Computed values

crystal  system  method  remark  formation energy with Fermi level in mid gap [eV]
thortveitite-type Sc2Si2O7  Co dopant on a Sc site (Co_Sc), growth conditions giving the lowest defect formation energy  r2SCAN with HSE06 band edges  -  0.80
wurtsalt ZnZrN2  Zr vacancy (V_Zr), chemical potentials set by the host's decomposition products  r2SCAN with HSE06 band edges  further charges may be stable  4.34